DFT results

SCAN+rVV10 predicts that Nb2Pt2Ag5Pd3 (space group Cm) has an electronic density of states near the Fermi level (within about 0.4 eV) of 0.555 states/eV per atom.